{"compound": "NdCo₃Sn₆", "space_group": "Pmmn, orthorhombic", "method": "DFT-PBE", "a-axis length [Å]": 4.244, "b [Å]": 7.806, "cell parameter along the c axis [Å]": 12.34}
{"compound": "PbGe₇", "space_group": "Pmm2, orthorhombic", "method": "GFN1-xTB (tight binding)", "lowest zone-center optical phonon frequency (negative if imaginary) [cm⁻¹]": 21.66}
{"compound": "WVC₂", "space_group": "Pmm2, orthorhombic", "method": "PET-OMat-S (machine-learned potential)", "formation energy from the elements [eV/atom]": -0.2}
{"compound": "Hf₂TaNiSi₄", "space_group": "Pm, monoclinic", "method": "DFT-PBE", "V/N [A^3/atom]": 16}